Simulation summary

When an atomically thin sheet of VSn$_2$S$_6$ (under an in-plane biaxial strain of +2%) is calculated with GGA-PBEsol (remark: doubtful), the net magnetic moment is 0.11 μB/atom.

When Nb$_3$Co$_3$Ge$_2$Si [P$\bar{6}$2m] is calculated with GGA-PBEsol (remark: doubtful), the net magnetic moment is 0.16 μB/atom.

We ran GGA-PBEsol on manganese arsenide [Pnma] (biaxial ε$_∥$ = -1%, (001) plane) and found that its net magnetic moment is 0.79 μB/atom. As measured, unstrained MnAs (NiAs type, P63/mmc) has a saturation moment per atom of 1.7 μB (extrapolated to 0 K, magnetization).

When ilmenite-type manganese metastannate (biaxial ε$_∥$ = +1.5%, (0001) plane) is calculated with GGA-PBEsol, the net magnetic moment is 0.00 μB/atom.

When IrRh$_2$Co$_9$ [P$\bar{6}$2m] (+2.25% (0001) biaxial strain, out-of-plane dimension fixed) is calculated with LDA, the net magnetic moment is 1.34 μB/atom.

We ran LDA on perovskite RbFeF$_3$ (remark: not the ground state) and found that its net magnetic moment is 0.00 μB/atom. Experimentally, RbFeF3 (phase not stated) has a saturation moment per atom of 0.103 μB (1.46 K, weak spontaneous moment).

We ran GGA-PBEsol on YVO3 [Pnma] (started as P21/c) and found that its net magnetic moment is 0.40 μB/atom.

When ScCo$_2$ [Fd$\bar{3}$m] is calculated with revPBE, the net magnetic moment is 0.61 μB/atom.

When Mn2NiF6 [P42/mnm] is calculated with PBE+U, the net magnetic moment is 0.00 μB/atom.

We ran GGA-PBEsol on FeCo$_2$ [I4/mmm] and found that its net magnetic moment is 1.92 μB/atom.

We ran HSEsol on Pb$_2$CoZnS$_4$ [P4/mmm] (P = 3 GPa) and found that its net magnetic moment is 0.12 μB/atom.

When CoInNi [P3m1] is calculated with vdW-DF-cx, the net magnetic moment is 0.00 μB/atom.